Simulation summary

| Formula | Symmetry | System | Functional | Remark | Result |
|---|---|---|---|---|---|
| gallium sesquioxide (Ga2O3) | C2/m, monoclinic | cleavage along the (100) plane, β-Ga₂O₃ prototype, setting b < c < a, β = 104°, O/O terminations, atomic plane spacing of 1.83 Å at the cut | r2SCAN+rVV10 on r2SCAN geometries | not checked against measurements | relaxed work of separation (both faces together, in the 1×1 cell) 1.775 J/m²; rigid work of separation (both faces together, unrelaxed) 2.23 J/m²; peak traction (in rigid separation, estimated at r2SCAN's peak opening) 17.8 GPa |
| Co | P63/mmc | cleavage through a sheet of Ru on Co sites in the (0001) plane, 4.78 Ru per nm² or 1 per 4 primitive cells of the plane, neutral cell, cut between atomic planes 1.98 Å apart | RPBE on rescaled PBEsol geometries | not checked against measurements | relaxed work of separation (both faces together) 3.70 J/m² |
| zirconium(IV) carbide (ZrC) | Fm-3m, cubic | cleavage along the (111) plane, fracture surfaces ending in Zr and C layers respectively, originally 1.36 Å apart | r2SCAN+rVV10 on r2SCAN geometries | not checked against measurements; may depend on the slab's thickness; r2SCAN probably overstates the clean faces' magnetism | relaxed work of separation (both faces together, in the 1×1 cell) 9.20 J/m² |
| molybdenum (Mo) | Im-3m, cubic | cleavage along the (310) plane, cleaved between atomic layers spaced 1.00 Å apart | r2SCAN+rVV10 on r2SCAN geometries | not checked against measurements; r2SCAN probably overstates the clean faces' magnetism | relaxed work of separation (both faces together, in the 1×1 cell) 7.41 J/m²; rigid work of separation (both faces together, unrelaxed) 8.10 J/m²; peak traction (in rigid separation, estimated at r2SCAN's peak opening) 43.0 GPa |
| copper (Cu) | Fm-3m, cubic | decohesion at a (110) layer of tin atoms substituting for copper, 2.77 Sn atoms/nm² (1 per 4 primitive surface cells), charge-neutral supercell, cleaved between atomic layers 1.26 Å apart | r2SCAN+rVV10 on r2SCAN geometries | not checked against measurements | relaxed work of separation (both faces together) 3.54 J/m² |
| aluminium (Al) | Fm-3m, cubic | decohesion at a (111) layer of scandium atoms substituting for aluminum, 3.63 Sc atoms/nm² (1 per 4 primitive surface cells), charge-neutral supercell, cleaved between atomic layers 2.30 Å apart | r2SCAN+rVV10 on r2SCAN geometries | not checked against measurements | relaxed work of separation (both faces together) 2.25 J/m² |
| platinum dialuminide (PtAl2) | Fm-3m, cubic | cleavage along the (111) plane, CaF2 prototype, two Al-terminated surfaces, initial interplanar distance 1.70 Å at the cleavage plane | r2SCAN | not checked against measurements | relaxed work of separation (both faces together, in the 1×1 cell) 2.57 J/m²; rigid work of separation (both faces together, unrelaxed) 2.80 J/m²; peak traction (in rigid separation) 18.6 GPa; opening at the peak traction 0.51 Å; rigid work of separation per broken bond 0.53 eV |
| Ag | Fm-3m | cleavage through a sheet of Ge on Ag sites in the (111) plane, 3.42 Ge per nm² or 1 per 4 primitive cells of the plane, neutral cell, cut between atomic planes 2.37 Å apart | PBEsol on rescaled r2SCAN geometries | not checked against measurements | relaxed work of separation (both faces together) 1.87 J/m² |